First-principles data

γ-CuI, at 0.5 GPa | PET-OMAD-S (machine-learned potential) | G_VRH: 15.00 GPa | E_Hill: 40.99 GPa | elastic stiffness coefficient c11: 62.32 GPa | elastic stiffness coefficient c12: 45.76 GPa | elastic stiffness coefficient c44: 22.31 GPa | isotropic Poisson ratio (VRH): 0.367 [experiment: CuI (sphalerite, F-43m) at ambient pressure: C11 45.1 GPa, C12 30.7 GPa, C44 18.2 GPa]